Calculated properties

thermal ALD of Ru on Ru(0001) using RuF5 and Zn(C2H5)2, doses: 10 Pa for 2 s then 100 Pa for 10 s, with 5 s purges by a mean-field microkinetic model on r2SCAN+rVV10//rev-vdW-DF2 (worse than guessing on published processes) (remark: this model missed its lab check; the cycles deposit an excess of the co-reactant's metal, off the film's composition, with solid C favoured; the co-reactant alone keeps depositing its own metal; may be a numerical spike) -> net growth per cycle of ruthenium at a deposition temperature of 100 °C 0.73 atoms/nm²